{"formula": "Li2Ir", "sg": "P6/mmm, hexagonal", "xc": "DFT-r2SCAN", "phonon-limited electrical resistivity at 300 K in the lowest-resistivity direction [μΩ·cm]": 1.04, "resistivity anisotropy ρ_max/ρ_min": 26.40, "phonon contribution to the resistivity at 77 K (Ziman formula, r2SCAN meta-GGA) [μΩ·cm]": 0.46, "temperature coefficient of the phonon-limited resistivity at 300 K in r2SCAN [% per K]": 0.375, "Drude relaxation time at 300 K (r2SCAN) [fs]": 37.1, "unscreened plasma frequency ωp from the r²SCAN functional [eV]": 6.75}
{"formula": "NiAuZn", "sg": "P4mm, tetragonal", "xc": "DFT-r2SCAN", "phonon-limited electrical resistivity at 300 K in the lowest-resistivity direction [μΩ·cm]": 7.23, "resistivity anisotropy ρ_max/ρ_min": 1.10, "phonon contribution to the resistivity at 77 K (Ziman formula, r2SCAN meta-GGA) [μΩ·cm]": 1.52, "temperature coefficient of the phonon-limited resistivity at 300 K in r2SCAN [% per K]": 0.349, "Drude relaxation time at 300 K (r2SCAN) [fs]": 18.2, "unscreened plasma frequency ωp from the r²SCAN functional [eV]": 5.91}
{"formula": "MgCuGe", "sg": "P4/nmm, tetragonal", "xc": "DFT-PBEsol", "phonon-limited electrical resistivity at 300 K in the lowest-resistivity direction [μΩ·cm]": 7.40, "resistivity anisotropy ρ_max/ρ_min": 1.67, "Ziman resistivity ρe-ph at T = 77 K [μΩ·cm]": 1.33, "temperature coefficient of the phonon-limited resistivity at 300 K [% per K]": 0.36, "Drude relaxation time at 300 K [fs]": 15.7, "plasma frequency (PBEsol) [eV]": 6.04}
{"formula": "SrRhSi", "sg": "P4/nmm, tetragonal", "xc": "DFT-r2SCAN", "phonon-limited electrical resistivity at 300 K in the lowest-resistivity direction [μΩ·cm]": 16.58, "resistivity anisotropy ρ_max/ρ_min": 1.36, "phonon contribution to the resistivity at 77 K (Ziman formula, r2SCAN meta-GGA) [μΩ·cm]": 3.12, "temperature coefficient of the phonon-limited resistivity at 300 K in r2SCAN [% per K]": 0.37, "Drude relaxation time at 300 K (r2SCAN) [fs]": 20.1, "unscreened plasma frequency ωp from the r²SCAN functional [eV]": 3.48}
{"formula": "tetragonal WSi2", "sg": "I4/mmm, tetragonal", "xc": "DFT-PBEsol", "phonon-limited electrical resistivity at 300 K in the lowest-resistivity direction [μΩ·cm]": 8.39, "resistivity anisotropy ρ_max/ρ_min": 1.48, "resistivity of a square wire of width 8 nm at 300 K [μΩ·cm]": 20.8}
{"formula": "CoCu2Be2", "sg": "I4/mmm, tetragonal", "xc": "DFT-PBEsol", "phonon-limited electrical resistivity at 300 K in the lowest-resistivity direction [μΩ·cm]": 4.70, "resistivity anisotropy ρ_max/ρ_min": 1.24, "Ziman resistivity ρe-ph at T = 77 K [μΩ·cm]": 0.50, "temperature coefficient of the phonon-limited resistivity at 300 K [% per K]": 0.42, "Drude relaxation time at 300 K [fs]": 26.2, "plasma frequency (PBEsol) [eV]": 6.09}
{"formula": "YZnSi", "sg": "P-6m2, hexagonal", "xc": "DFT-PBEsol", "phonon-limited electrical resistivity at 300 K in the lowest-resistivity direction [μΩ·cm]": 17.93, "resistivity anisotropy ρ_max/ρ_min": 1.86, "Ziman resistivity ρe-ph at T = 77 K [μΩ·cm]": 3.36, "temperature coefficient of the phonon-limited resistivity at 300 K [% per K]": 0.37, "Drude relaxation time at 300 K [fs]": 11.0, "plasma frequency (PBEsol) [eV]": 4.59}
{"formula": "YbNi2GeP", "sg": "I4mm, tetragonal", "xc": "DFT-r2SCAN", "phonon-limited electrical resistivity at 300 K in the lowest-resistivity direction [μΩ·cm]": 12.53, "resistivity anisotropy ρ_max/ρ_min": 1.80, "phonon contribution to the resistivity at 77 K (Ziman formula, r2SCAN meta-GGA) [μΩ·cm]": 2.79, "temperature coefficient of the phonon-limited resistivity at 300 K in r2SCAN [% per K]": 0.37, "Drude relaxation time at 300 K (r2SCAN) [fs]": 16.0, "unscreened plasma frequency ωp from the r²SCAN functional [eV]": 4.15}
{"formula": "Mg2PdAg", "sg": "Fm-3m", "xc": "DFT-PBEsol", "phonon-limited electrical resistivity at 300 K in the lowest-resistivity direction [μΩ·cm]": 4.18, "resistivity anisotropy ρ_max/ρ_min": 1.00, "Ziman resistivity ρe-ph at T = 77 K [μΩ·cm]": 0.82, "temperature coefficient of the phonon-limited resistivity at 300 K [% per K]": 0.35, "Drude relaxation time at 300 K [fs]": 17.6, "plasma frequency (PBEsol) [eV]": 8.16}
{"formula": "Na4AlGe", "sg": "P4/nmm, tetragonal", "xc": "DFT-PBEsol", "phonon-limited electrical resistivity at 300 K in the lowest-resistivity direction [μΩ·cm]": 9.86, "resistivity anisotropy ρ_max/ρ_min": 15.10, "Ziman resistivity ρe-ph at T = 77 K [μΩ·cm]": 2.79, "temperature coefficient of the phonon-limited resistivity at 300 K [% per K]": 0.35, "Drude relaxation time at 300 K [fs]": 29.3, "plasma frequency (PBEsol) [eV]": 3.42}
{"formula": "PtAuPbBi", "sg": "P3m1, trigonal", "xc": "DFT-r2SCAN", "phonon-limited electrical resistivity at 300 K in the lowest-resistivity direction [μΩ·cm]": 14.58, "resistivity anisotropy ρ_max/ρ_min": 1.70, "phonon contribution to the resistivity at 77 K (Ziman formula, r2SCAN meta-GGA) [μΩ·cm]": 3.88, "temperature coefficient of the phonon-limited resistivity at 300 K in r2SCAN [% per K]": 0.34, "Drude relaxation time at 300 K (r2SCAN) [fs]": 7.0, "unscreened plasma frequency ωp from the r²SCAN functional [eV]": 6.43}
{"formula": "CaZnSn", "sg": "P63mc", "xc": "DFT-PBEsol", "phonon-limited electrical resistivity at 300 K in the lowest-resistivity direction [μΩ·cm]": 21.82, "resistivity anisotropy ρ_max/ρ_min": 2.21, "Ziman resistivity ρe-ph at T = 77 K [μΩ·cm]": 4.73, "temperature coefficient of the phonon-limited resistivity at 300 K [% per K]": 0.354, "Drude relaxation time at 300 K [fs]": 37.5, "plasma frequency (PBEsol) [eV]": 2.21}
{"formula": "Cu6AlSn", "sg": "Pmm2, orthorhombic", "xc": "DFT-r2SCAN", "phonon-limited electrical resistivity at 300 K in the lowest-resistivity direction [μΩ·cm]": 4.40, "resistivity anisotropy ρ_max/ρ_min": 1.51, "phonon contribution to the resistivity at 77 K (Ziman formula, r2SCAN meta-GGA) [μΩ·cm]": 0.95, "temperature coefficient of the phonon-limited resistivity at 300 K in r2SCAN [% per K]": 0.358, "Drude relaxation time at 300 K (r2SCAN) [fs]": 14.3, "unscreened plasma frequency ωp from the r²SCAN functional [eV]": 7.85}
{"formula": "YCuPb", "sg": "P63mc", "xc": "DFT-PBEsol", "phonon-limited electrical resistivity at 300 K in the lowest-resistivity direction [μΩ·cm]": 18.75, "resistivity anisotropy ρ_max/ρ_min": 2.86, "Ziman resistivity ρe-ph at T = 77 K [μΩ·cm]": 4.43, "temperature coefficient of the phonon-limited resistivity at 300 K [% per K]": 0.35, "Drude relaxation time at 300 K [fs]": 43.9, "plasma frequency (PBEsol) [eV]": 2.16}
{"formula": "ThCr2Si2-type LaIr2Si2", "xc": "DFT-r2SCAN", "phonon-limited electrical resistivity at 300 K in the lowest-resistivity direction [μΩ·cm]": 9.01, "resistivity anisotropy ρ_max/ρ_min": 2.79, "phonon contribution to the resistivity at 77 K (Ziman formula, r2SCAN meta-GGA) [μΩ·cm]": 2.26, "temperature coefficient of the phonon-limited resistivity at 300 K in r2SCAN [% per K]": 0.38, "Drude relaxation time at 300 K (r2SCAN) [fs]": 18.3, "unscreened plasma frequency ωp from the r²SCAN functional [eV]": 4.12}
{"formula": "KPt2Te2", "sg": "P6_3/mmc, hexagonal", "xc": "DFT-PBEsol", "phonon-limited electrical resistivity at 300 K in the lowest-resistivity direction [μΩ·cm]": 20.62, "resistivity anisotropy ρ_max/ρ_min": 7.54, "Ziman resistivity ρe-ph at T = 77 K [μΩ·cm]": 5.85, "temperature coefficient of the phonon-limited resistivity at 300 K [% per K]": 0.35, "Drude relaxation time at 300 K [fs]": 17.3, "plasma frequency (PBEsol) [eV]": 3.12}